Relaxed structures from a DFT study of Si on Ga's site near the interface of amorphous SiO2 on amorphous InGaZnO4

They can include metastable forms and reference structures, such as a clean host or a free molecule. Learned potentials proposed many of the starting structures, and made any amorphous part.

A periodic cell (Ga19In20O150Si36Zn20, charge +1), relaxed in HSE06:
245
Lattice="11 0 0 0 11 0 0 0 26.3236" pbc="T T T"
O 6.802 4.637 0.024
Si 9.176 10.064 0.062
O 9.667 0.539 0.303
O 6.674 1.967 0.443
Zn 8.817 2.149 0.533
O 4.587 3.792 0.524
Ga 6.248 0.209 0.66
O 2.171 2.511 0.687
Zn 0.267 5.75 0.744
O 1.538 7.684 0.651
O 2.324 10.528 0.758
In 5.259 5.855 0.869
O 9.374 6.082 1.051
O 6.334 7.637 1.181
O 9.59 9.102 1.275
In 8.309 7.638 1.773
Zn 3.051 3.812 1.951
In 2.023 0.959 2.118
O 9.093 3.161 2.17
O 1.051 4.621 2.205
Si 1.482 8.317 2.219
O 6.131 10.711 2.425
O 4.389 5.306 2.699
O 3.032 8.146 2.7
Zn 4.824 9.21 2.719
Ga 10.749 3.416 2.85
O 1.05 9.768 2.919
O 0.435 7.317 3.027
O 0.419 1.727 3.184
O 6.02 2.714 3.192
O 3.617 10.77 3.325
O 3.104 2.419 3.406
Zn 7.885 2.381 3.4
O 8.228 8.428 3.7
Ga 5.633 4.397 3.79
Zn 7.512 10.206 3.827
Zn 3.897 6.839 3.909
In 5.113 1.056 4.016
O 7.074 5.513 3.963
Zn 0.943 5.631 4.034
O 8.588 0.778 4.234
O 5.286 8.124 4.337
Ga 2.303 9.95 4.284
O 10.476 4.304 4.514
In 10.101 8.018 4.588
In 10.619 0.593 4.716
O 2.565 6.006 4.981
Zn 6.974 7.292 4.963
Ga 2.629 2.126 5.172
In 8.526 4.794 5.322
O 6.272 10.79 5.265
O 1.755 0.466 5.358
O 4.816 4.413 5.451
O 10.688 9.707 5.535
O 7.353 3.075 5.602
O 8.786 6.811 5.745
O 2.758 8.911 5.665
O 4.274 1.688 5.87
O 0.313 6.895 5.973
Zn 5.175 9.244 6.024
O 1.924 3.464 6.251
In 7.932 1.164 6.37
O 10.133 1.756 6.363
Ga 3.255 4.859 6.366
Zn 10.938 3.529 6.482
Ga 2.002 7.418 6.479
Ga 5.764 3.483 6.763
O 6.369 7.884 6.993
O 9.493 4.692 7.268
In 2.111 10.369 7.3
Ga 10.089 6.535 7.386
Zn 10.182 9.669 7.448
O 8.335 10.415 7.37
O 3.128 6.319 7.462
O 6.158 1.781 7.607
O 4.314 10.087 7.589
Ga 4.534 0.92 7.669
O 6.639 4.876 7.69
O 4.03 3.78 7.898
Ga 7.649 8.808 7.934
O 2.759 1.192 8.146
O 1.608 8.503 8.075
O 9.331 8.029 8.178
Zn 10.343 1.503 8.412
Zn 5.747 6.614 8.43
O 0.363 10.853 8.411
O 8.499 2.17 8.477
Ga 2.404 2.939 8.475
Ga 8.01 3.991 8.619
O 0.557 3.171 8.716
O 0.455 6.048 8.664
Ga 6.81 1.482 9.439
In 2.319 6.938 9.383
O 4.374 7.644 9.518
Ga 10.813 4.646 9.631
O 6.934 9.149 9.605
O 5.036 0.696 9.688
Zn 4.835 4.055 9.843
In 4.816 9.602 9.8
O 6.636 3.3 9.93
O 8.985 4.901 9.909
Zn 0.904 9.658 10.035
O 3.113 2.986 10.252
O 6.328 6.157 10.425
O 3.536 5.531 10.555
O 2.858 10.122 10.764
O 10.309 10.432 10.849
O 7.648 0.731 10.879
O 1.377 7.99 11.036
In 8.37 9.73 10.979
In 3.156 1.112 11.063
Ga 7.966 5.845 11.207
O 0.553 4.983 11.291
Ga 4.804 6.731 11.322
O 9.772 2.532 11.439
Zn 2.38 4.281 11.52
O 8.993 7.292 11.674
Ga 10.596 0.941 11.906
In 7.746 2.651 11.854
O 1.298 1.62 12.02
O 4.78 8.514 12.043
O 5.709 2.528 12.349
In 0.137 6.93 12.336
Zn 10.57 3.875 12.605
O 7.616 4.647 12.565
In 2.711 8.934 12.744
O 7.595 9.497 12.875
O 3.615 1.16 13.113
O 4.585 5.74 13.07
O 2.21 6.885 13.348
O 9.929 0.056 13.437
O 2.476 4.2 13.451
Ga 5.762 9.219 13.542
O 5.941 0.159 13.648
Si 5.134 1.569 13.555
O 10.26 5.526 13.644
Zn 8.515 7.891 13.558
O 10.412 8.399 13.696
O 1.367 10.137 13.754
Zn 7.911 0.203 13.878
In 5.983 4.256 13.899
Si 3.133 5.653 13.889
In 1.922 2.112 14.032
O 8.239 2.118 14.015
O 10.866 2.717 14.129
Si 10.838 9.885 14.164
O 6.633 7.78 14.418
O 4.079 9.259 14.504
O 5.157 2.573 14.788
Si 9.484 2.582 14.971
Si 9.768 5.486 15.185
O 8.651 6.671 15.384
O 9.102 4.058 15.523
O 6.363 5.326 15.534
O 3.412 5.681 15.476
Si 7.003 6.755 15.633
O 10.346 10.039 15.72
O 2.071 2.035 16.001
O 0.028 5.735 16.137
Si 4.052 9.744 16.072
O 9.753 1.581 16.202
O 5.36 10.677 16.246
O 7.876 10.864 16.404
O 2.735 10.548 16.515
Si 9.492 0.052 16.646
Si 3.572 5.166 17.012
O 4.356 3.779 17.07
O 6.669 7.417 17.061
O 4.258 8.511 17.073
Si 6.49 0.255 17.22
Si 2.438 1.022 17.167
O 6.276 1.843 17.428
O 2.074 5.011 17.627
Si 0.561 5.578 17.641
O 4.44 6.165 17.949
Si 5.268 7.54 17.871
O 3.752 1.456 18.027
Si 4.916 2.575 17.962
O 1.234 0.926 18.242
O 9.862 10.828 18.186
O 0.557 7.074 18.264
O 10.559 4.634 18.501
O 6.469 10.553 18.67
Si 10.867 0.765 19.059
O 10.057 2.15 19.273
O 5.724 8.125 19.318
O 5.281 3.154 19.436
O 2.581 8.224 19.571
Si 1.16 7.46 19.696
Si 10.286 3.661 19.763
Si 5.87 9.657 19.866
O 4.354 10.042 20.311
O 0.166 0.087 20.484
O 3.038 3.953 20.543
O 1.404 6.094 20.51
O 0.159 8.442 20.496
O 0.57 3.619 20.721
Si 4.631 3.881 20.705
O 9.055 4.19 20.705
Si 3.304 8.94 20.837
O 5.104 5.421 20.885
Si 1.717 4.646 21.117
O 6.762 9.861 21.186
Si 0.563 9.779 21.329
O 3.995 7.769 21.733
O 2.149 9.708 21.666
O 4.971 3.063 22.051
Si 4.903 6.485 22.078
Si 8.784 4.026 22.291
O 6.398 6.949 22.426
O 7.547 3.039 22.54
O 1.789 4.872 22.712
O 10.793 9.799 22.729
Si 6.739 10.391 22.731
O 8.832 8.036 22.849
O 6.072 0.86 22.875
Si 6.112 2.455 23
O 10.133 3.536 23.026
O 8.445 5.436 23.087
O 8.304 10.592 23.136
Si 7.757 6.918 23.243
O 4.222 5.717 23.366
Si 9.403 9.454 23.429
O 6.004 9.343 23.685
Si 2.78 5.198 23.923
O 5.785 2.928 24.522
Si 10.505 3.521 24.6
O 0.668 2.438 24.85
O 2.869 3.821 24.788
O 2.178 6.449 24.805
O 7.466 6.985 24.857
O 2.942 1.028 24.981
O 2.767 9.173 25.004
O 9.67 9.344 25.011
O 9.057 3.247 25.318
O 10.816 4.996 25.261
Si 2.2 2.447 25.387
In 6.036 8.556 25.53
In 8.625 5.329 25.622
Si 2.664 7.704 25.699
Si 3.185 10.593 25.746
Si 5.92 3.268 26.088
O 4.202 7.339 26.119
O 4.794 10.418 26.132
O 7.484 10.039 26.275

A periodic cell (Ga19In20O150Si36Zn20, net moment 1 μB), relaxed in HSE06:
245
Lattice="11 0 0 0 11 0 0 0 26.3236" pbc="T T T"
O 6.803 4.522 0.017
Si 9.254 9.911 0.129
O 7.579 9.804 0.177
O 6.745 1.83 0.439
O 9.647 0.386 0.485
O 4.602 3.605 0.5
Zn 8.882 2.062 0.586
Ga 6.312 0.085 0.749
O 2.107 2.583 0.706
Zn 0.233 5.615 0.682
O 1.385 7.704 0.651
In 5.136 5.708 0.755
O 2.355 10.668 0.797
O 9.35 6.061 0.941
O 10.014 8.895 1.181
O 6.298 7.445 1.263
Si 0.429 8.442 1.844
Zn 2.956 3.865 1.996
In 2.04 1.046 2.216
O 9.05 3.178 2.168
O 0.986 4.639 2.197
In 8.041 6.813 2.273
O 6.113 10.568 2.492
O 4.388 5.207 2.644
O 3.462 8.159 2.596
Zn 5.311 8.733 2.566
O 0.966 9.626 2.822
Ga 10.718 3.399 2.868
O 0.058 7.257 2.942
O 0.301 1.682 3.101
O 5.991 2.596 3.193
Zn 7.877 2.323 3.409
O 3.418 10.976 3.42
O 2.981 2.608 3.479
O 8.225 8.378 3.64
Ga 5.643 4.308 3.729
Ga 2.618 9.37 3.659
O 7.179 5.431 3.755
Zn 3.934 6.756 3.839
Zn 7.545 10.155 3.875
Zn 0.882 5.696 3.978
In 5.101 0.929 4.058
O 8.598 0.739 4.253
O 10.495 4.29 4.528
O 5.38 7.966 4.471
In 10.038 8.053 4.664
In 10.673 0.606 4.759
O 2.529 6.027 4.904
Ga 2.642 2.179 5.221
Zn 6.973 7.265 5.22
In 8.554 4.727 5.342
O 6.289 10.728 5.317
O 4.886 4.53 5.413
O 1.629 0.711 5.518
O 2.668 8.96 5.459
O 7.321 3.071 5.573
O 10.56 9.742 5.613
O 8.74 6.752 5.77
O 4.332 1.783 5.884
O 0.293 6.904 5.96
Zn 5.126 9.204 6.03
Ga 3.286 4.939 6.314
In 7.93 1.146 6.373
O 10.054 1.808 6.37
O 1.972 3.543 6.364
Ga 2.005 7.493 6.38
Zn 10.973 3.528 6.5
Ga 5.733 3.476 6.741
O 6.368 7.907 7.103
In 2.067 10.439 7.113
O 9.523 4.697 7.295
O 3.147 6.409 7.383
Ga 10.11 6.537 7.41
Zn 10.17 9.701 7.526
O 4.271 10.093 7.544
O 8.309 10.474 7.53
O 6.179 1.776 7.616
Ga 4.544 0.918 7.667
O 6.662 4.873 7.668
O 4.085 3.849 7.877
O 1.626 8.566 7.979
Ga 7.649 8.837 8.019
O 2.789 1.208 8.187
O 9.328 8.03 8.189
Zn 10.348 1.526 8.401
Ga 2.422 2.978 8.392
O 0.389 10.893 8.417
O 8.51 2.194 8.528
Zn 5.761 6.586 8.458
Ga 8.012 4.002 8.624
O 0.564 3.181 8.728
O 0.47 6.071 8.678
In 2.324 6.993 9.311
Ga 6.842 1.484 9.433
O 4.372 7.659 9.513
Ga 10.815 4.652 9.623
O 5.06 0.692 9.683
O 6.919 9.13 9.686
Zn 4.837 4.074 9.816
In 4.799 9.616 9.768
O 6.634 3.309 9.94
O 8.984 4.924 9.917
Zn 0.942 9.712 9.985
O 3.116 3.029 10.209
O 6.314 6.153 10.436
O 3.514 5.568 10.532
O 2.866 10.141 10.765
O 7.652 0.749 10.913
O 10.321 10.432 10.851
In 3.146 1.144 10.984
O 1.377 8.022 11.004
In 8.381 9.751 10.997
Ga 7.962 5.863 11.208
O 0.542 5.003 11.291
Ga 4.78 6.748 11.31
O 9.776 2.557 11.451
Zn 2.374 4.307 11.483
O 8.988 7.31 11.678
In 7.749 2.692 11.834
Ga 10.595 0.956 11.88
O 1.296 1.634 11.993
O 4.766 8.516 12.053
In 0.135 6.952 12.299
O 5.724 2.553 12.365
Zn 10.589 3.891 12.61
O 7.613 4.675 12.577
In 2.699 8.957 12.71
O 7.592 9.509 12.893
O 3.613 1.174 13.055
O 4.567 5.742 13.063
O 2.199 6.901 13.34
O 9.931 0.079 13.425
O 2.454 4.209 13.426
Si 5.118 1.577 13.54
Ga 5.754 9.226 13.534
O 10.266 5.549 13.642
Zn 8.516 7.901 13.559
O 5.927 0.17 13.658
O 10.414 8.416 13.684
Zn 7.902 0.237 13.822
O 1.369 10.156 13.756
In 5.96 4.257 13.882
Si 3.112 5.658 13.869
In 1.929 2.107 13.999
O 8.236 2.137 14.018
O 10.874 2.728 14.137
Si 10.836 9.904 14.149
O 6.62 7.779 14.415
O 4.074 9.275 14.502
O 5.107 2.577 14.781
Si 9.486 2.591 14.967
Si 9.765 5.497 15.175
O 8.642 6.676 15.384
O 9.109 4.068 15.526
O 6.356 5.318 15.524
O 3.39 5.668 15.464
Si 6.992 6.75 15.62
O 10.339 10.053 15.708
O 2.061 2.014 15.979
O 0.019 5.748 16.141
Si 4.045 9.739 16.069
O 9.742 1.591 16.206
O 5.354 10.664 16.279
O 7.871 10.863 16.43
O 2.727 10.536 16.525
Si 9.486 0.059 16.639
Si 3.559 5.152 16.996
O 4.355 3.773 17.072
O 6.654 7.402 17.055
O 4.239 8.492 17.057
Si 6.489 0.246 17.241
Si 2.429 1.016 17.155
O 6.268 1.835 17.449
O 2.063 4.984 17.617
Si 0.558 5.569 17.636
O 4.418 6.155 17.94
Si 5.25 7.527 17.855
O 3.738 1.454 18.022
Si 4.904 2.568 17.966
O 1.234 0.924 18.246
O 9.865 10.826 18.179
O 0.573 7.062 18.266
O 10.55 4.633 18.502
O 6.483 10.548 18.698
Si 10.868 0.753 19.058
O 10.069 2.143 19.285
O 5.7 8.112 19.304
O 5.254 3.143 19.448
O 2.591 8.247 19.562
Si 1.189 7.449 19.691
Si 10.274 3.66 19.762
Si 5.874 9.632 19.873
O 4.368 10.049 20.324
O 0.149 0.057 20.483
O 1.481 6.085 20.488
O 0.175 8.408 20.504
O 3.007 3.867 20.6
O 0.538 3.653 20.743
Si 4.603 3.841 20.731
O 9.027 4.169 20.695
Si 3.308 8.952 20.838
O 5.027 5.396 20.9
Si 1.716 4.641 21.14
O 6.766 9.769 21.202
Si 0.559 9.755 21.33
O 3.994 7.781 21.733
O 2.147 9.715 21.665
O 4.98 3.027 22.068
Si 4.873 6.479 22.084
Si 8.768 3.967 22.28
O 6.393 6.907 22.38
O 7.549 2.956 22.51
O 1.768 4.91 22.728
O 10.788 9.744 22.731
Si 6.75 10.319 22.743
O 6.063 0.782 22.829
O 8.824 7.972 22.876
Si 6.119 2.373 22.99
O 10.112 3.461 23.009
O 8.412 5.369 23.09
O 8.317 10.547 23.133
Si 7.724 6.863 23.241
O 4.191 5.752 23.392
Si 9.4 9.397 23.435
O 6.073 9.278 23.742
Si 2.739 5.252 23.955
O 5.835 2.809 24.522
Si 10.524 3.434 24.576
O 0.73 2.392 24.797
O 2.856 3.882 24.822
O 2.123 6.502 24.825
O 7.399 6.892 24.843
O 3.05 1.081 25.031
O 9.676 9.295 25.016
O 2.75 9.215 25.099
O 10.803 4.929 25.198
O 9.107 3.118 25.33
Si 2.24 2.471 25.421
In 8.595 5.226 25.567
In 6.056 8.461 25.595
Si 2.592 7.742 25.777
Si 3.241 10.634 25.82
Si 5.957 3.122 26.097
O 4.144 7.309 26.133
O 4.864 10.373 26.14

A periodic cell (Ga39In40O300Si71Zn40, charge +1), relaxed in HSE06:
490
Lattice="11 11 0 -11 11 0 0 0 26.3236" pbc="T T T"
Si -1.764 9.914 0.121
Si 9.334 10.037 0.108
O -4.144 15.534 0.056
O -3.441 9.809 0.171
O 7.646 9.898 0.186
O 9.754 11.512 0.437
O -4.283 12.84 0.413
O 6.76 12.854 0.436
O -1.367 11.379 0.505
O 4.632 14.609 0.523
O -6.37 14.702 0.539
O 1.502 18.483 0.468
Zn -2.109 13.066 0.563
Zn 8.859 13.122 0.611
Zn 0.359 16.803 0.622
Zn 0.269 5.639 0.67
O 1.393 7.673 0.713
Ga -4.719 11.091 0.707
O 2.138 13.604 0.709
In 5.139 16.677 0.705
O 2.144 2.497 0.753
O -8.846 10.456 0.809
O 2.394 10.676 0.847
Ga 6.331 11.118 0.756
In 5.341 5.782 0.902
O -1.648 6.033 0.988
O -1.56 17.061 0.954
O -4.678 7.345 1.124
O -1.011 8.881 1.171
O -0.995 20.006 1.192
O 6.488 7.577 1.279
Si 0.403 8.451 1.86
In -2.41 18.592 1.888
Ga 0.94 19.652 1.929
Zn 3.091 3.783 1.993
Zn 2.876 14.936 2.018
O -1.942 14.192 2.132
O -1.957 3.189 2.209
O 1.02 4.668 2.196
In -2.99 6.915 2.2
In -9.061 11.96 2.216
In 2.037 12.093 2.222
O 0.976 15.709 2.199
O 6.117 10.629 2.502
O -4.925 10.691 2.466
O 3.493 8.211 2.59
Zn 5.355 8.77 2.583
O 4.293 16.333 2.609
O 4.44 5.258 2.701
Zn -6.339 9.288 2.724
O -8.239 8.393 2.816
O 0.954 9.642 2.811
Ga -0.296 14.485 2.85
Ga -0.306 3.509 2.892
O -0.017 7.296 2.973
O 0.307 12.763 3.109
O 0.019 18.393 3.084
O 0.784 21.17 3.141
O -4.969 13.713 3.187
O 5.97 13.706 3.202
O 0.448 1.917 3.31
O -7.446 10.858 3.343
Zn -3.11 13.35 3.361
O 3.398 11.029 3.454
Zn 7.854 13.429 3.495
O -7.863 13.451 3.45
O 3.003 13.658 3.483
O -2.844 8.432 3.593
Ga 2.614 9.409 3.646
O -3.913 5.559 3.714
O 8.222 8.489 3.693
Ga 5.55 15.421 3.691
Zn 3.696 17.92 3.729
Zn -3.555 10.209 3.831
Ga -5.318 15.386 3.835
Zn 0.862 5.763 3.944
Zn 3.915 6.814 3.864
Zn 7.527 10.251 3.917
In 5.081 12.014 4.04
In -5.936 12.106 4.043
O -3.869 16.498 3.964
Zn 0.813 16.809 3.973
Ga -8.71 9.776 4.151
O -2.448 11.77 4.239
O -5.825 8.118 4.289
O 8.617 11.805 4.266
O -0.616 4.451 4.505
O 5.363 8.041 4.473
O -0.545 15.343 4.53
In -0.31 0.555 4.69
In -1.045 8.096 4.681
In -0.363 11.665 4.739
In -0.967 19.102 4.768
O 2.485 6.077 4.895
O 2.48 17.066 4.933
Zn -4.178 7.381 5.024
Zn 6.986 7.235 5.065
Ga -8.402 13.148 5.2
Ga 2.617 13.213 5.215
O -4.806 10.785 5.271
O 6.272 10.827 5.314
In -2.554 4.869 5.372
O 2.567 8.986 5.441
O -9.222 11.501 5.409
O 4.874 15.59 5.404
In -2.472 15.779 5.376
O 1.593 11.756 5.507
O 7.352 14.123 5.54
O -6.197 15.524 5.46
O -0.516 9.799 5.582
O -3.726 14.109 5.623
O -2.409 6.872 5.731
O -8.275 8.968 5.706
O -0.411 20.772 5.737
O -2.262 17.819 5.835
O -6.712 12.81 5.915
O 4.321 12.851 5.877
O 0.216 6.966 5.986
Zn 5.199 9.244 6.037
Zn -5.975 9.273 6.005
O 0.278 17.939 6.077
O 1.896 3.531 6.231
O -0.843 1.801 6.34
Ga 3.194 4.933 6.307
O -0.983 12.863 6.347
Ga 3.262 15.974 6.295
Zn -0.087 3.594 6.382
Ga 1.945 7.526 6.385
In -3.111 12.198 6.363
In 7.992 12.211 6.391
O 1.954 14.573 6.362
Zn -0.048 14.579 6.486
Ga 1.963 18.489 6.523
Ga 5.698 14.488 6.712
Ga -5.316 14.505 6.778
O -4.734 7.933 6.991
O 6.366 7.91 7.082
In 2.045 10.464 7.088
O -1.493 4.765 7.261
In -8.953 10.447 7.273
O -1.513 15.721 7.318
O 3.03 6.394 7.381
O 3.126 17.387 7.446
Ga -0.902 6.583 7.457
Zn -0.905 9.767 7.501
O 4.261 10.113 7.501
O -2.773 10.483 7.454
O 8.263 10.498 7.527
Ga -0.935 17.567 7.478
O -4.341 4.895 7.617
O -6.732 10.127 7.612
Ga 4.543 11.935 7.644
O -4.862 12.809 7.646
O 6.183 12.803 7.578
Zn -0.875 20.758 7.624
Ga -6.482 11.948 7.69
O -4.388 15.878 7.722
Ga -3.433 8.84 7.926
O -7.003 14.877 7.904
O 4.085 14.862 7.867
O 1.619 8.604 8.009
Ga 7.624 8.844 8.01
O 1.604 19.575 8.143
O -1.737 8.074 8.155
O -8.245 12.25 8.178
O 2.781 12.223 8.153
O -1.696 19.068 8.268
Zn -0.611 1.605 8.386
Zn -5.302 6.603 8.403
O 0.352 10.921 8.371
Zn -0.666 12.565 8.376
Ga 2.415 13.992 8.375
Ga 2.413 3.001 8.491
Zn 5.781 6.609 8.466
O -10.632 10.942 8.485
O -2.517 13.193 8.521
O 8.523 13.226 8.451
Ga -3.013 4.023 8.605
Ga -3.011 15.001 8.643
O 0.577 3.24 8.736
O 0.425 6.133 8.732
O 0.556 14.196 8.717
O 0.438 17.083 8.736
In 2.324 7.005 9.322
Ga 6.838 12.485 9.393
In 2.31 17.959 9.399
O -6.634 7.648 9.524
O 4.371 7.652 9.493
Ga -4.185 12.484 9.454
Ga -0.192 4.681 9.645
O -4.106 9.123 9.623
O 5.059 11.697 9.634
O 6.894 9.129 9.682
In 4.783 9.618 9.736
O -5.967 11.704 9.72
Ga -0.198 15.64 9.652
In -6.217 9.614 9.786
Zn -6.163 15.093 9.848
Zn 4.836 15.067 9.812
O -2.025 4.914 9.9
Zn 0.934 9.691 9.932
O 6.64 14.306 9.906
O -2.03 15.912 9.936
O -4.377 14.306 9.964
Zn 0.935 20.671 10.046
O 3.112 14.022 10.192
O -7.869 14.015 10.273
O -4.689 6.133 10.409
O 3.504 5.572 10.544
O -4.692 17.149 10.455
O 3.52 16.547 10.555
O 2.864 10.136 10.723
O -8.136 10.13 10.787
O -0.687 10.404 10.805
O 7.668 11.745 10.847
In -2.629 9.713 10.944
O 10.317 10.389 10.893
O -3.349 11.725 10.903
O 1.384 8.021 11.016
In 8.364 9.736 10.996
In 3.131 12.136 10.963
In -7.83 12.127 11.056
O 1.388 18.996 11.078
Ga -3.048 5.845 11.198
Ga -3.046 16.851 11.234
O 0.539 4.99 11.311
Ga -6.203 6.73 11.315
Ga 4.777 6.745 11.325
O 0.549 15.977 11.311
O -1.229 13.537 11.435
O -1.216 2.526 11.455
Zn 2.377 4.312 11.519
Zn 2.378 15.275 11.498
O -2.009 7.283 11.663
O -2.016 18.295 11.697
Ga -0.411 11.927 11.841
In -3.253 13.672 11.848
In 7.755 13.654 11.828
Ga -0.399 0.925 11.909
O 1.302 1.609 12.022
O 4.755 8.511 12.05
O 1.287 12.615 11.974
O -6.23 8.494 12.061
In 0.144 6.934 12.311
O 5.73 13.525 12.336
In 0.132 17.923 12.347
O -5.279 13.517 12.38
Zn -0.427 3.872 12.624
O -3.379 4.644 12.557
Zn -0.409 14.854 12.616
O -3.398 15.652 12.59
In 2.694 8.947 12.703
In -8.292 8.918 12.751
O -3.413 9.477 12.843
O 7.586 9.51 12.894
O 3.612 12.154 13.028
O 4.567 5.729 13.073
O -7.38 12.152 13.117
O 4.581 16.721 13.064
O 2.201 6.888 13.347
O -1.066 11.053 13.388
O 2.471 15.176 13.433
O 2.205 17.865 13.374
O 2.458 4.199 13.453
Zn -2.478 7.885 13.545
Ga -5.235 9.201 13.54
Ga 5.748 9.215 13.538
O 9.931 11.057 13.459
Si 5.116 12.563 13.518
Si -5.863 12.551 13.574
O -0.755 16.511 13.643
Zn -2.489 18.9 13.568
O -0.721 5.532 13.66
O -0.582 8.401 13.669
O 1.37 10.152 13.747
O -5.057 11.139 13.669
O 5.923 11.158 13.661
O -0.591 19.392 13.719
O -9.627 10.128 13.764
Zn -3.083 11.207 13.763
Si 3.116 5.652 13.889
Zn 7.899 11.212 13.884
In -5.04 15.24 13.901
In 5.977 15.24 13.879
Si 3.13 16.624 13.881
In 1.924 2.1 14.025
O -2.754 13.102 14.008
In 1.928 13.071 13.992
O 8.233 13.122 14.023
O -0.132 2.707 14.146
Si -0.164 9.89 14.132
O -0.122 13.697 14.141
Si -0.156 20.881 14.173
O -4.35 7.769 14.417
O 6.628 7.769 14.412
O -6.907 9.244 14.521
O 4.066 9.247 14.5
O -5.847 13.552 14.811
O 5.099 13.569 14.753
Si -1.519 2.575 14.98
Si -1.513 13.559 14.969
Si -1.219 5.483 15.196
Si -1.246 16.463 15.181
O -2.337 6.666 15.396
O -2.359 17.649 15.397
O -1.884 4.055 15.538
O -4.618 5.304 15.515
O 3.395 5.665 15.481
O -1.905 15.034 15.523
O -4.658 16.316 15.535
O 3.425 16.635 15.47
Si -3.986 6.736 15.625
Si -4.009 17.741 15.626
O -0.672 10.033 15.684
O -0.622 21.037 15.738
O -8.925 13.011 15.998
O 2.094 12.999 15.967
Si -6.934 9.722 16.086
Si 4.042 9.702 16.071
O 0.024 16.702 16.126
O -1.267 1.572 16.217
O 0.03 5.733 16.169
O -1.254 12.561 16.207
O 5.373 10.596 16.271
O -5.632 10.655 16.294
O 7.891 10.81 16.409
O -8.255 10.524 16.521
O 2.735 10.519 16.525
O -3.12 10.835 16.476
Si -1.506 11.029 16.645
Si 9.501 11.035 16.651
Si 3.572 5.135 17.009
Si 3.583 16.126 17.004
O -4.332 7.385 17.058
O 6.651 7.408 17.053
O -6.742 8.485 17.087
O 4.216 8.454 17.063
O -6.64 14.751 17.066
O 4.389 14.752 17.079
Si 6.506 11.197 17.222
Si -8.555 11.998 17.162
Si 2.453 12.005 17.15
Si -4.503 11.232 17.269
O 6.298 12.79 17.384
O -4.723 12.82 17.48
O 2.081 4.97 17.639
O 2.079 15.958 17.607
Si 0.566 16.525 17.621
Si 0.575 5.551 17.663
Si -5.73 7.507 17.869
Si 5.248 7.509 17.86
Si 4.952 13.529 17.938
O 4.436 17.135 17.947
O 4.439 6.125 17.956
O -7.255 12.44 18.04
O 3.775 12.425 18.006
Si -6.092 13.558 17.978
O -1.08 10.778 18.17
O 9.858 10.812 18.198
O -9.759 11.89 18.236
O 1.257 11.945 18.241
O 0.587 7.036 18.311
O 0.565 18.015 18.258
O -0.422 4.602 18.527
O -0.436 15.579 18.483
O -4.525 10.535 18.728
O 6.492 10.529 18.695
Si -0.108 11.736 19.049
Si -0.112 0.722 19.067
O -0.893 2.115 19.315
O -5.265 8.084 19.32
O 5.702 8.096 19.306
O -0.962 13.097 19.268
O 5.361 14.072 19.417
O -5.759 14.158 19.453
O 2.609 8.208 19.609
O 2.592 19.15 19.568
Si 1.193 7.434 19.737
Si -0.698 14.607 19.745
Si 1.17 18.387 19.69
Si -0.694 3.632 19.787
Si -5.128 9.608 19.894
Si 5.882 9.614 19.872
O -6.651 9.983 20.321
O 4.38 10.028 20.339
O 3.098 14.915 20.405
O 0.187 8.418 20.53
O -10.799 11.016 20.477
O 0.197 11.061 20.478
O 1.41 17.02 20.505
O 0.168 19.369 20.489
O 1.457 6.086 20.571
O 3.019 3.894 20.662
O -1.959 4.129 20.699
O 0.619 14.529 20.659
Si 4.679 14.812 20.66
Si -6.383 14.857 20.748
O -1.902 15.158 20.712
O 0.554 3.642 20.79
Si -7.683 8.86 20.834
O 5.18 16.344 20.849
O 5.057 5.408 20.927
Si 3.329 8.931 20.872
Si 1.774 15.553 21.038
Si 1.716 4.641 21.209
O 6.779 9.74 21.2
O -4.267 9.78 21.242
Si 0.586 9.767 21.344
Si 0.583 20.704 21.318
O -6.975 7.683 21.71
O -8.837 9.615 21.675
O 2.17 9.702 21.695
O 4.022 7.775 21.788
Si -6.031 6.418 22.032
O 4.955 13.991 22.024
Si 4.893 6.464 22.132
O -5.983 14.035 22.072
Si -2.224 3.947 22.282
Si -2.18 14.975 22.296
O -4.546 6.938 22.352
O 6.406 6.885 22.462
O -3.411 13.977 22.54
O 7.525 13.979 22.524
O 1.911 15.694 22.632
O -0.194 9.795 22.742
Si 6.773 10.318 22.728
O -0.188 20.729 22.715
O 1.767 4.898 22.806
O -2.118 7.987 22.843
Si -4.262 10.336 22.778
O 6.069 11.772 22.803
O -4.915 11.813 22.89
O -2.163 18.985 22.912
O -0.892 3.426 23.029
Si -4.849 13.408 23.013
Si 6.096 13.364 22.967
O -0.828 14.469 23.01
O -2.536 5.373 23.06
O -2.687 10.545 23.148
O 8.341 10.567 23.095
O -2.536 16.377 23.114
Si -3.208 6.867 23.201
O 4.327 16.621 23.317
Si -3.239 17.858 23.287
O 4.204 5.715 23.427
Si -1.581 9.415 23.427
Si 9.422 9.423 23.423
O -4.955 9.323 23.799
O 6.117 9.292 23.761
Si 2.856 16.137 23.838
Si 2.775 5.189 24.02
O 5.792 13.772 24.507
O -5.166 13.883 24.533
Si -0.488 3.436 24.596
Si -0.422 14.444 24.579
O 2.212 17.452 24.554
O 2.875 3.783 24.841
O -3.525 6.909 24.802
O 0.77 13.386 24.804
O 2.933 14.838 24.812
O 0.699 2.381 24.862
O -3.54 17.899 24.898
O 2.21 6.411 24.974
O -8.245 9.146 25.03
O -1.327 9.301 25.015
O -1.284 20.388 25.002
O -8.03 11.975 25.116
O 3.071 12.045 25.061
O -0.195 4.939 25.206
O 2.794 9.16 25.186
O -0.148 15.932 25.203
O -1.912 3.156 25.346
O -1.85 14.121 25.323
Si 2.279 13.454 25.425
Si 2.214 2.407 25.458
In -2.391 5.259 25.57
In -4.922 8.408 25.596
In 6.106 8.494 25.608
In -2.337 16.211 25.613
Si 2.632 18.618 25.594
Si 2.666 7.691 25.884
Si -7.857 10.513 25.86
Si 3.266 10.609 25.863
O -6.82 7.238 26.015
Si 5.962 14.124 26.068
Si -5.041 14.17 26.113
O 4.235 7.3 26.239
O 4.898 10.361 26.168
O -4.192 4.522 26.27
O -6.25 10.298 26.292
